formula & symmetry & functional & formation energy per atom [eV per atom] \\
\hline
PdZn$_3$ & No. 139 & PET-OMat-S (machine-learned potential) & -0.36 \\